{"formula": "bare Co(0001)", "case": "surface Co atom (bonded to H and 9 Co, and to Si of the adsorbate; 0.1 Å above the adsorbate-free surface's top heavy atom; one of 3 alike) beside reacted SiH3Cl (split into ClH2Si (on Co) and H (on Co)), coverage 1.19 per nm²", "xc": "r²SCAN on r²SCAN+rVV10 geometries", "remark": "other products may be lower", "Q_Bader of Co (ground state) [e]": -0.09, "final-state Bader charge of Co, including the core-hole charge [e]": -0.14, "on-site spin magnetic moment μs of Co (ground state, no core hole) [μ_B]": 1.46, "Co local magnetic moment (spin part, with core hole) [μ_B]": 0.34}